Calculated properties

PBEsol on rescaled r²SCAN geometries gives (111) cleavage through a layer of substitutional C on Si sites in cubic cobalt disilicide (CoSi2) in Fm-3m, cubic (fluorite lattice, C sheet at 2.05 per nm² = 1 per 4 2D primitive cells, neutral cell, interplanar spacing at the cut 1.53 Å, Si termination on both cleaved faces) (remark: not checked against measurements; may be of another magnetic state) a change in the rigid work of separation per C atom (from the pure crystal's) of 0.56 eV, a peak traction (in rigid separation, estimated at r2SCAN's peak opening) of 31.3 GPa and a relative change in the peak traction (from the pure crystal's, estimated at r2SCAN's peak opening) of 7.2 %.